Computed values

Calculations on pyrochlore Os2Bi2O7 with DFT-r2SCAN yield an E_form of -1.14 eV/atom.
With rVV10, we obtain for tetragonal SnHfSr2O6 (P4/mmm, #123) an E_form of -2.95 eV/atom.
With DFT (LDA), we obtain for WPdGe (P4/nmm) (remark: doubtful: it includes the strain energy of another functional's geometry) an E_form of 0.00 eV/atom.
With PBE+D3(BJ), we obtain for CdHgTe2 (P-6m2) (started as Amm2) an E_form of -0.08 eV/atom.
With DFT-PBEsol, we obtain for rhombohedral AlIn3Cd2O8 (R-3m, #166) an E_form of -1.76 eV/atom.
With MACE-MPA-0 (machine-learned potential), we obtain for B5NP2As2 (R3m) an E_form of -0.09 eV/atom.
With DFT-PBE, we obtain for CdPbSeTe (P3m1) an E_form of -0.39 eV/atom.
With DFT-PBE, we obtain for trigonal ordered Mg0.25Zn0.75Se (P3m1, #156) an E_form of -0.83 eV/atom.
With SevenNet-l3i5 (machine-learned potential), we obtain for hexagonal Ta3Al3N8 (P-6, #174) an E_form of -1.08 eV/atom.
With PET-MAD-S 1.6 (machine-learned potential), we obtain for GaAl3B2N6 (P3m1) an E_form of -1.08 eV/atom.
Calculations on trigonal Zn6HgMgS8 (P3m1, #156) with DFT-PBEsol yield an E_form of -0.79 eV/atom.
With PET-OMat-S (machine-learned potential), we obtain for trigonal Mo3LiTe6 (P-3m1, #164) (remark: doubtful: it includes the strain energy of another functional's geometry) an E_form of -0.14 eV/atom.
With optB88-vdW, we obtain for hexagonal ZrMoW2S8 (P-6m2, #187) (remark: doubtful: it includes the strain energy of another functional's geometry) an E_form of -1.08 eV/atom.
With PET-OMat-S (machine-learned potential), we obtain for trigonal Nb2Cr2C3Si (P3m1, #156) an E_form of -0.20 eV/atom.
With SevenNet-0 (machine-learned potential), we obtain for monoclinic PdMgTe4 (P21/c, #14) an E_form of -0.43 eV/atom.
With SevenNet-0 (machine-learned potential), we obtain for InGa5Sb6 (R3) an E_form of -0.13 eV/atom.